Calculated properties

Bi3Sb2Se (Immm)
functional: DFT-PBEsol
remark: without LO-TO splitting
top optical phonon: 121 cm-1